r²SCAN on HSE06 geometries run on monoclinic ZrO2 (P21/c, no. 14), complex of substitutional Sc on the Zr site and substitutional Ta on the Zr site, charge -1, spin 1/2, about C1 symmetry, nucleus: Zr with 7 O at 2.05 to 2.28 Å, 3.45 Å from the atom with the most spin (remark: hardly checked against measurements for such a metal; the isotropic part is numerically unsure by about 3 MHz; the isotropic part lacks core polarization; in a test radical the isotropic part was over 25% off the all-electron value) finished: ⁹¹Zr isotropic hyperfine coupling constant = -9.89 MHz
PBEsol on HSE06 geometries run on ordered Hf0.5Zr0.5O2 (Pc, no. 7), substitutional S on the O site, polar orthorhombic phase, Hf and Zr in alternate (001) planes, charge -1, spin 1/2, on the O site with 1 Hf and 2 Zr at a mean 2.11 Å, about C1 symmetry, nucleus: Zr with 6 O at 2.10 to 2.38 Å and 1 S at 2.37 Å, with the most spin (remark: hardly checked against measurements for such a metal; much of the isotropic part may be the PAW potential's error; the isotropic part is numerically unsure by about 3 MHz; the orbital term is left out, and may be large; the isotropic part lacks core polarization) finished: ⁹¹Zr isotropic hyperfine coupling constant = 41.3 MHz